Simulation summary

Crystal & Symmetry & Functional & Result \\
\hline
ordered Hf$_{1.5}$Zr$_{0.5}$CSi & Pm & MACE-MPA-0 (machine-learned potential) & Debye temperature from elastic constants 370.6 K \\
ordered TiSi$_{0.875}$Ge$_{0.125}$ & P2/m & PBEsol & density of states within about 0.4 eV of the Fermi energy 0.631 states/eV per atom \\